First-principles data

Ba3Pd9SbP2 (P-3m1) was studied in DFT (r2SCAN), where its states at Fermi level with spin-orbit coupling equals 0.55 per eV per atom.